Calculated properties

The (001) surface of CaCrO3 (space group Pnma) (7.8 Å thick film) was studied in r²SCAN+rVV10 (remark: not the ground state), where its work function equals 5.23 eV.
Within SOGGA, a (001) film of Ag4SnSe5 (about 8 Å thick) is found to have a work function of 4.77 eV.
Within PBEsol, the (001) surface of Hf3CoGa3 (space group C2/m) (12.4 Å thick film) is found to have a work function of 4.17 eV.
The (010) surface of Co4Ni (space group Immm) (7.0 Å thick film) was studied in r2SCAN, where its work function equals 4.50 eV.
Within LDA, the (100) surface of MgNiSn2 (space group Cmmm) (11.5 Å thick film) is found to have a work function of 4.31 eV.
Within HSE06, the (100) surface of Hf2PdCu2 (space group P4/mbm) (13.6 Å film) is found to have a work function of 3.68 eV.
A neutral Sc vacancy in a sheet of ScTe3 (32-atom cell) was studied in r²SCAN+SOC (remark: doubtful), where its work function equals 4.94 eV.
Within MS1, the (100) surface of BaMg2AuZn (space group I4mm) (4.5 Å film) is found to have a work function of 2.57 eV.
Within HSE06, the (110) surface of HfPdZn4 (space group P4/mmm) (10.6 Å thick film) is found to have a work function of 4.28 eV.
Within r2SCAN, the (110) surface of TiNbVIr (space group F-43m) (10.9 Å film) is found to have a work function of 4.44 eV.
Within HSE06, a (100) thin film of Ir3Ni (about 8 Å thick, with platinum in place of the outermost iridium) (remark: doubtful) is found to have a work function of 4.97 eV.
The (100) surface of HfSnSe2Te2 (space group C2/m) (6.2 Å film) was studied in PBEsol (remark: doubtful), where its work function equals 5.49 eV.
Within PBEsol, the (010) surface of Pd4Ni2Ge2Si (space group Amm2) (10.9 Å film) is found to have a work function of 4.69 eV.
Within HSE06, the (100) surface of CaCo2Si2 (space group I4/mmm) (5.8 Å thick film) is found to have a work function of 3.96 eV.
The (11-20) surface of ordered Hf0.5Ti0.5As0.5P0.5 (space group P-3m1) (7.2 Å thick film) was studied in PBEsol, where its work function equals 4.22 eV.
Within r²SCAN+D3(BJ)-ATM, the (11-20) surface of MgZr3Rh4 (space group R-3m) (11.4 Å film) is found to have a work function of 4.11 eV.
The (100) surface of TaNiGe (space group Pnma) (12.4 Å film) was studied in r²SCAN+rVV10, where its work function equals 4.95 eV.
The (110) surface of Ru2CoNi2Al5 (space group P4mm) (4.2 Å thick film) was studied in PBEsol, where its work function equals 4.84 eV.
Within PBEsol, the (110) surface of TiNiGe half-Heusler (9.9 Å thick film) is found to have a work function of 4.23 eV.
Within HSE06, the (100) surface of V2WSi2 (space group P4/mbm) (12.9 Å thick film) is found to have a work function of 4.70 eV.
A (111) thin film of ordered W0.5Mo0.5 (~7 Å thick) was studied in HSE06, where its work function equals 4.25 eV.
The (101) surface of Pd2AgCu3 (space group P4/mmm) (8.5 Å film) was studied in PBEsol, where its work function equals 4.62 eV.
Within r2SCAN, the (10-10) surface of Ti3Ni3Ge2Si (space group P-62m) (5.3 Å film) is found to have a work function of 3.73 eV.
Within r²SCAN+rVV10, the (110) surface of MgVRu2 (space group P4/mmm) (4.2 Å thick film) is found to have a work function of 4.65 eV.
The (110) surface of WAs2 (space group Cmc21) (12.6 Å thick film) was studied in vdW-DF2, where its work function equals 4.23 eV.
The (110) surface of La6CN2 (space group P-1) (6.2 Å film) was studied in r2SCAN, where its work function equals 2.56 eV.
Within PBEsol, the (11-20) surface of DyCd2 (space group P6/mmm) (7.4 Å thick film) is found to have a work function of 3.81 eV.
The (110) surface of SrMoF6 (space group I4/m) (13.0 Å thick film) was studied in BEEF-vdW (remark: doubtful), where its work function equals 5.15 eV.
Within rMS-RPBEl, the (010) surface of Sc6PtCu5 (space group Cmmm) (13.6 Å thick film) is found to have a work function of 3.35 eV.
Within LDA, the (110) surface of MgYPd2 (space group P4/mmm) (7.1 Å film) is found to have a work function of 3.43 eV.
Within LDA, a (100) thin film of YTe2 (~11 Å thick) is found to have a work function of 5.44 eV.
The (10-10) surface of La6ZnBi2 (space group P-62m) (22.4 Å thick film) was studied in LDA, where its work function equals 2.98 eV.